Hf2InN (space group No. 166) was studied in MACE-MPA-0 (machine-learned potential), where its G_H equals 64.52 GPa, its Hill-averaged Young's modulus equals 167.7 GPa, its elastic modulus C11 equals 225.5 GPa, its elastic modulus C12 equals 75.45 GPa, its elastic modulus C13 equals 103.1 GPa and its elastic modulus C33 equals 246.4 GPa.

Ta5NbN6 (space group No. 44) was studied in PET-MAD-S 1.6 (machine-learned potential), where its G_H equals 177.3 GPa, its Hill-averaged Young's modulus equals 438.1 GPa, its Voigt-Reuss-Hill Poisson ratio ν_VRH equals 0.235, its longitudinal sound velocity v_l (polycrystalline) equals 6.255 km/s, its shear sound speed (polycrystalline) equals 3.680 km/s and its Debye temperature Θ_D from the average sound velocity equals 539.0 K.

PbTa2O6 (space group No. 12) was studied in SevenNet-l3i5 (machine-learned potential), where its G_H equals 43.41 GPa, its Hill-averaged Young's modulus equals 112.7 GPa, its highest Gamma-point phonon wavenumber of the calculated cell equals 814.8 cm-1, its Voigt-Reuss-Hill Poisson ratio ν_VRH equals 0.298, its longitudinal sound velocity v_l (polycrystalline) equals 4.336 km/s and its shear sound speed (polycrystalline) equals 2.326 km/s.

Within PET-MAD-S 1.6+D3(BJ) (machine-learned potential), SrMg2F6 (space group No. 162) is found to have a G_H of 36.75 GPa, a Hill-averaged Young's modulus of 95.25 GPa, an elastic modulus C11 of 132.1 GPa, an elastic modulus C12 of 59.49 GPa, an elastic modulus C13 of 56.18 GPa and an elastic modulus C33 of 100.1 GPa.

Within PET-MAD-S 1.6 (machine-learned potential), TlScCdF6 (space group No. 149) is found to have a G_H of 10.29 GPa, a Hill-averaged Young's modulus of 27.85 GPa, an elastic modulus C11 of 62.95 GPa, an elastic modulus C12 of 43.78 GPa, an elastic modulus C13 of 21.22 GPa and an elastic modulus C33 of 27.99 GPa.

Ta3Ni2 (space group No. 139) was studied in EAM (force field), where its G_H equals 32.23 GPa, its Hill-averaged Young's modulus equals 89.68 GPa, its elastic modulus C11 equals 140.2 GPa, its elastic modulus C12 equals 132.2 GPa, its elastic modulus C13 equals 127.2 GPa and its elastic modulus C33 equals 207.8 GPa.

Within PET-MAD-S 1.6+D3(BJ) (machine-learned potential), ordered GaTe0.5Se0.25S0.25 (space group No. 160) is found to have a G_H of 19.25 GPa, a Hill-averaged Young's modulus of 47.30 GPa, an elastic modulus C11 of 87.13 GPa, an elastic modulus C12 of 21.28 GPa, an elastic modulus C13 of 10.36 GPa and an elastic modulus C33 of 33.83 GPa.

ordered Cd0.5Hg0.25Zn0.25Te (space group No. 6) was studied in DFT (PBEsol), where its G_H equals 15.78 GPa, its Hill-averaged Young's modulus equals 42.19 GPa, its highest Gamma-point phonon wavenumber of the calculated cell equals 165.5 cm-1, its ΔE_mix vs. Amm2 Cd3ZnTe4 and Amm2 Hg3ZnTe4 equals 1.341 meV per atom, its Voigt-Reuss-Hill Poisson ratio ν_VRH equals 0.337 and its longitudinal sound velocity v_l (polycrystalline) equals 3.173 km/s.